Simulation summary

DFT (PBEsol) predicts that BaSrTi$_{2}$O$_{6}$ (No. 44) ((001) plane strained biaxially by -1.5%) has a longest Ba–X distance (X = first-shell neighbor) of 2.888 Å and a (001) out-of-plane strain of 0.954 %.